N2 as a molecular interstitial in an amorphous oxide with cation composition In:Ga = 1:1, averaged over sites bordering voids, Fermi level at the bottom of the conduction band, N2 gas as reference by DD-PBE0 (remark: a learned potential made the glass; not checked against measurements; without dispersion) -> E_form, charge state 0 1.47 eV
TaC (space group Fm-3m, cubic), diffusion of interstitial molybdenum by DFT (r2SCAN) (remark: not checked against measurements) -> 3D migration barrier 0.53 eV, formation energy of the highest transition state for Mo migration, referenced to bulk Mo 11.33 eV
gas-phase reaction Al(hmds)3 → Al(hmds)2 + hmds, hmds: bis(trimethylsilyl)amido by a collision-limit estimate on ωB97M(2)//PBE0-D3(BJ) (remark: not checked against measurements) -> log10 k∞ (s⁻¹), upper bound, 200 °C -27.7, log10 k∞ (s⁻¹), upper bound, 300 °C -18.7, log10 k∞ (s⁻¹), upper bound, 400 °C -12.3
non-crystalline In-Ga oxide of metal composition In:Ga = 2:1, metal with a share of the trapped electrons at an O vacancy holding one H (charge -1; with two electrons trapped on metals) by r2SCAN ΔSCF (remark: not checked against measurements; a learned potential made the glass; without the cell's charged background, about 0.2 eV higher per unit of positive charge; some sites may ionize in a larger cell; most sites are probably less stable than at charge +1) -> average In 3d binding energy shift for 5 sites occupied by In, with respect to the In average in the defect-free film -0.31 eV, lower end of the range of In 3d binding-energy shifts ΔEb at 5 In sites (zero at the In mean of the film without defects) -0.63 eV, In 3d chemical shift with respect to the average In 3d binding energy in the defect-free film, highest of 5 sites where that atom is indium -0.12 eV
GeO2/Ge(110), O atom (bonded to 2 Ge at 1.74 Å with an angle of 125°; 5.1 Å into the amorphous GeO2 from the interface) in a stack by hybrid DFT (HSE06) (remark: one small model of the interface) -> q_O (IAO, ground state) -0.82 e
thermal ALD of Mo on Mo(110) from Mo(PF3)6, then CH3OH, doses: 10 Pa for 2 s then 100 Pa for 10 s, with 5 s purges by a mean-field microkinetic model on RPBE//rev-vdW-DF2 (worse than guessing on published processes) (remark: this model missed its lab check; saturation is unsure, as dense layers rebuild the surface; no growth of Mo, with solid Mo2C favoured; that may be false, as this functional puts deposition too far uphill) -> net Mo growth per cycle at 100 °C 0.00 atoms/nm², net Mo growth per cycle at 200 °C 0.00 atoms/nm², net Mo growth per cycle at 300 °C 0.00 atoms/nm², net Mo growth per cycle at 400 °C 0.00 atoms/nm²
clean (111) surface of copper, bis(cyclopentadienyl)cobalt adsorbed on a full inhibitor layer of acetylacetone (enol) (bound by Hacac → C5H7O2* + ½ H2; 2.7 per nm²), less one molecule per cell,, cell footprint 1.48 nm² by transition-state theory on r2SCAN+rVV10 (remark: not checked against measurements; with estimated vibrations) -> Arrhenius desorption activation energy of the intact molecule at 250 °C 0.95 eV, log10 of the pre-exponential factor for molecular desorption in s⁻¹ at 250 °C 16.5, log10 of the rate coefficient for molecular desorption in s⁻¹ at 150 °C 5.2, log10 of the rate coefficient for molecular desorption in s⁻¹ at 250 °C 7.4, log10 of the rate coefficient for molecular desorption in s⁻¹ at 350 °C 8.8
F transfer to the surface (SiF2* → SiF* + F*) on the Si-terminated C54-TiSi2(111) slab with a preadsorbed Si adlayer of 17.6 atoms nm⁻², 1.36 nm² of surface per periodic cell by harmonic transition-state theory on rev-vdW-DF2 (remark: this method missed its lab check on clean surfaces' barriers; the layer has a lower arrangement that the search missed; the barrier may be far too high, as the path may not begin at the reactant's lowest pose; the surface itself rearranges; the layer rearranges into a lower form than its reference; the search may have missed a lower arrangement of the layer) -> log10 of the reactive sticking coefficient at 300 °C 0.0
the aqueous cleavage of the Hf-O bond of Hf(OH)3-OHf(OH)3 (a cluster model of HfO2) by acid hydrolysis with H3O⁺, no further explicit waters, etchant at 1 mol/L, hydrolysis by ωB97M-V/C-PCM//B3LYP-D4 (remark: this method missed its lab check; includes the metal's uptake of water; the metal may hold too few waters; with so few waters the separated reactants lie too high, so the etchant seems too reactive; forms with a further bridge, which can be much lower, were left out) -> reactant-complex free energy at 25 °C, referenced to the free reactants -114.3 kJ/mol, Gibbs free energy of activation for Hf–O bond cleavage at 25 °C relative to the separated reactants -6.5 kJ/mol, free energy of the product complex with respect to the isolated reactants at 25 °C -8.4 kJ/mol
gas-phase dissociative ionization e⁻ + HfMeF3 → HfF3⁺ + CH3 + 2 e⁻ by B2GP-PLYP-D3(BJ)//ωB97X-D3(BJ) (remark: not checked against measurements) -> 0 K thermochemical threshold energy 11.46 eV
α-Ga2O3 (space group R-3c, rhombohedral), substitutional carbon impurity at the gallium site, off-centre C configuration, q = +1, n_def = 1 × 10^20 cm^-3, phonon–electron scattering omitted by PBEsol (partly with r2SCAN force constants) + T-matrix and Boltzmann transport (remark: the same calculation in r2SCAN missed its lab check on dopants that give free carriers; the defect's scattering is probably a little low) -> avg. phonon-defect relaxation rate 1/τ_def (f = 1.5 THz) 6.8 ns⁻¹, avg. phonon-defect relaxation rate 1/τ_def (f = 2 THz) 21 ns⁻¹, avg. phonon-defect relaxation rate 1/τ_def (f = 3 THz) 110 ns⁻¹, avg. phonon-defect relaxation rate 1/τ_def (f = 4 THz) 130 ns⁻¹, avg. phonon-defect relaxation rate 1/τ_def (f = 6 THz) 140 ns⁻¹, avg. phonon-defect relaxation rate 1/τ_def (f = 8 THz) 170 ns⁻¹
BO(a) → B(a) + O(a) dissociation step on the Ru(0001) facet by RPBE//rev-vdW-DF2 (remark: not checked against measurements) -> ΔE_rxn (species adsorbed separately) 0.58 eV
RhSi (space group Pnma), interstitial Rh by PBEsol + dilute-defect thermodynamics (remark: not checked against measurements; may depend on the cell's size) -> effective defect formation energy in the stoichiometric compound at low temperature 3.00 eV
4H-SiC, substitutional barium impurity at the silicon site, Wyckoff site 2a, coordination number 4 with C ligands, mean distance 1.88 Å, optimal growth conditions for this dopant, elemental-referenced chemical potentials -0.53 eV (Ba) and -0.52 eV (Si) by r2SCAN with HSE06 band edges (remark: not converged with the cell's size; not checked against measurements) -> defect formation energy ΔHD,q (q = +2, EF = EV) 7.15 eV, defect formation energy ΔHD,q (q = +1, EF = EV) 7.93 eV, defect formation energy ΔHD,q (q = 0, EF = EV) 9.16 eV, defect formation energy ΔHD,q (q = -1, EF = EV) 10.81 eV, defect formation energy ΔHD,q (q = -2, EF = EV) 12.89 eV, midgap formation energy 9.16 eV
bare GaN(10-10), C atom (in C5H7O2; bonded to 3 H and C; one of 2 alike) of reacted acetylacetone (enol) (split into C5H7O2 (on Ga) and H (on N)), coverage 1.01 per nm² by HSE06 ΔSCF on r2SCAN+rVV10 geometries (remark: not checked against measurements; other products may be lower) -> C 1s core-level shift with respect to C bound to 3 H and one C in gas-phase acetylacetone, 1.50 Å from its non-hydrogen neighbour -0.89 eV
the gas-phase dissociative ionization e⁻ + SiFBr → SiF⁺ + Br + 2 e⁻ by r2SCAN-D4//ωB97X-D3(BJ) (remark: not checked against measurements) -> 0 K thermochemical threshold energy 11.54 eV
gallium dangling bond back-bonded to three nitrogen atoms near the interface of SiO2 on polar Al0.25Ga0.75N faces, 0.6 Å into the Al0.25Ga0.75N from interface 1, the metal face, (0001), of Al0.25Ga0.75N against SiO2, total charge 0, reaction: Ga• + H2 → Ga-H + H by hybrid DFT (HSE06) (remark: one path at one site in one model; the H2 is bound to the site; the released atom ends up bonded, not free; not checked against measurements) -> ETS − EIS 1.31 eV, barrier height for the reverse reaction 1.21 eV, reaction energy 0.10 eV
reactant complex (RC) for the abstraction WF6(g) + H(g) → WF5(g) + HF(g), doublet state by PW6B95-D3(BJ)//ωB97X-D3(BJ) (remark: not checked against measurements; strong spin-orbit coupling is left out) -> enthalpy at 298 K with respect to the infinitely separated reactants 0.0 kJ/mol
α-cristobalite SiO2(101) surface with 4.9 single silanol groups per nm², band of the bend of OH bonded to Hf and Si (one mode per cell) at the reacting site before the step O-HfCl3* + NH3 → O-HfCl2(NH2)* + HCl (earlier: HfCl4 binds at O-H and loses Cl as HCl), cell covering 1.6 square nanometres by r2SCAN+rVV10 (remark: such values missed their lab check in r2SCAN+rVV10) -> harmonic vibrational frequency 1131 cm⁻¹, harmonic frequency with H replaced by D 870 cm⁻¹
amorphous InGaZnO_x (In/Ga/Zn molar ratio 5/1/3), In atom (neighbours O at 2.07, 2.08, 2.12 and 2.15 Å; nearest metal Zn at 3.04 Å; 2.39 Å from the defect) at an O vacancy (charge +2; the missing O was bonded to 2 In and 1 Zn; nearest metals Zn at 2.0 Å, In at 2.4 Å, In at 2.5 Å, In at 3.4 Å and In at 3.5 Å) by DFT (r2SCAN) (remark: such values missed their lab check, which had only other elements; a learned potential made the glass) -> QCC C_Q for In-115 325 MHz, EFG asymmetry parameter η 0.57
F atom loss from gaseous RhF(OH) to form Rh(OH) by ωB97M-V//ωB97X-D3(BJ) (remark: not checked against measurements) -> D_0 4.31 eV
c-BN, substitutional carbon impurity at the nitrogen site complexed with a nitrogen monovacancy, charge 0, atom: B with 1 C at 1.51 Å and 2 N at 1.52 Å, 1.5 Å from the defect by PBEsol ΔSCF on r2SCAN geometries (remark: such values missed their lab check, which had only other elements) -> B 1s XPS chemical shift relative to the defect-free host -1.32 eV
an O vacancy near the interface of amorphous SiO2 on amorphous InGaZnO4 (model 2), 5.4 Å into the amorphous SiO2 from interface 1, total charge 0, reaction: Si-Si + a free H atom → Si• + H-Si, or a bridge of H by HISS (remark: one path at one site in one model; a doubtful saddle; no saddle lies above both ends; not checked against measurements) -> barrier height for the reverse reaction 1.06 eV
clean Si(001)-2x1, reaction PH2C(CH3)3(g) → PHC(CH3)3* + H* (dissociative adsorption) at the two atoms of one dimer (bare Si and bare Si), cell cross-section 2.36 nm² parallel to the surface by transition-state theory on RPBE//r2SCAN+rVV10 (remark: r2SCAN+rVV10 missed its lab check on barriers) -> base-10 logarithm of the rate constant (s⁻¹) at 400 °C, with the adsorbed state as the initial state 9.3, base-10 logarithm of the rate constant (s⁻¹) at 600 °C, with the adsorbed state as the initial state 10.2, base-10 logarithm of the rate constant (s⁻¹) at 800 °C, with the adsorbed state as the initial state 10.7, base-10 logarithm of the rate constant (s⁻¹) at 1000 °C, with the adsorbed state as the initial state 11.1
amorphous InGaZnO4 with a low mass density of 5.24 g cm⁻³, Zn atom (neighbours O at 1.93, 1.96 and 2.00 Å; H at 1.62 Å; nearest metal Ga at 2.95 Å; 1.62 Å from the defect) at an O vacancy holding one H (charge +1; as H on metal; the missing O was bonded to 1 Ga and 2 Zn; nearest metals Ga at 1.6 Å, Zn at 2.0 Å, Zn at 2.1 Å, Zn at 3.4 Å and Ga at 3.6 Å) by HSE06 on r2SCAN geometries (remark: such values missed their lab check; a learned potential made the glass) -> ⁶⁷Zn NQCC (C_Q) -13.2 MHz, EFG asymmetry parameter η 0.59
isolated neutral Ti–Nb diatomic system, lowest potential curve found, separated-atom asymptote set to zero by scalar-relativistic Hartree-Fock (remark: not checked against measurements) -> potential energy of interaction with the atoms 1.2 Å apart 46.91 eV, potential energy of interaction with the atoms 1.3 Å apart 30.16 eV, potential energy of interaction with the atoms 1.4 Å apart 19.17 eV, potential energy of interaction with the atoms 1.5 Å apart 12.44 eV, potential energy of interaction with the atoms 1.6 Å apart 8.431 eV, potential energy of interaction with the atoms 1.8 Å apart 4.608 eV
O vacancy with added 2 H near the interface of orthorhombic Hf0.5Zr0.5O2(100) on amorphous SiO2, 0.3 Å from interface 1, on the orthorhombic Hf0.5Zr0.5O2 side by TASK (remark: one site in one model; a metastable level in HSE06; includes a wider rearrangement of the stack; the same calculation in HSE06 missed its lab check) -> trap energy above the o-Hf0.5Zr0.5O2 valence band maximum, +2/+1 transition 4.33 eV, trap energy above the o-Hf0.5Zr0.5O2 valence band maximum, +1/0 transition 2.69 eV
Si3Ge (P-4m2) with Al on 2.08% of the Si sites (7.5×10²⁰ cm⁻³), ordered alloy, periodic array of neutral dopants, site beside 2 Si and 2 Ge, at the undoped r2SCAN lattice, site symmetry mm2, no spin-orbit coupling by HSE06 on r2SCAN geometries (remark: not checked against measurements; another form is close in energy, and other methods may prefer it) -> EV(doped) − EV(undoped) with the host cores aligned 0.144 eV, valence-band-edge spectral weight after doping 96 %, VBM weight on Al 2.1 %, dopant-induced CB edge shift (host-core reference) 0.053 eV, unfolded weight at the conduction band edge Ec 99 %, proportion of the CBM wavefunction residing on Al 0.9 %
SiGe (F-43m) with 6.25% of the Ge atoms replaced by N (1.5×10²¹ cm⁻³), ordered alloy host, periodically repeated neutral impurities of 3m point symmetry, r2SCAN lattice of the dopant-free host, spin-orbit coupling not included by HSE06 on r2SCAN geometries (remark: not checked against measurements; another form is close in energy, and other methods may prefer it) -> L-valley energy relative to the conduction band minimum in the undoped host 0.426 eV
ferroelectric LiTaO3 (space group R3c), La on Li's site, with the pure elements as reservoirs by hybrid DFT (HSE06) (remark: a hybrid suits this metal reservoir poorly; not checked against measurements) -> midgap formation energy -3.46 eV, thermodynamically stable charge state at EF = E_VBM + Eg/2 2 e, defect formation energy ΔHD,q (q = +2, EF = EV) -8.95 eV
Hf + SH dissociation channel of the isolated Hf(SH) molecule by CCSD(T)//ωB97X-D3(BJ) (remark: not checked against measurements; an atom's spin-orbit lowering may be too small; the neutral has a lower form) -> D_0 3.81 eV
amorphous InGaZnO_x (In/Ga/Zn molar ratio 2/1/2), O atom (bonded to 2 In, 1 Ga and 1 Zn; 2.11 Å from the defect) at interstitial H (charge -1; as a hydroxyl; nearest metals Ga at 2.3 Å, In at 2.4 Å, Zn at 2.7 Å, In at 2.7 Å and Zn at 2.8 Å) by HSE06 on r2SCAN geometries (remark: such values missed their lab check; a learned potential made the glass; it may ionize in a larger cell; metals trap two of the electrons, and in HSE06 such forms are almost never as stable as charge +1) -> ¹⁷O quadrupolar coupling constant C_Q -3.21 MHz